When hydrogen interstitial defect in amorphous In-Ga-Zn oxide of metal composition In:Ga:Zn = 1:3:2 (E_F at CBM, ½H₂ as reference state, 168-atom structure no. 5) is calculated with DD-PBE0 (remark: a learned potential made the glass; the activation energy is too high, to judge by measurements; the highest saddle's energy is only estimated), the lowest formation energy plus long-range migration barrier (charge +1) is 1.15 eV.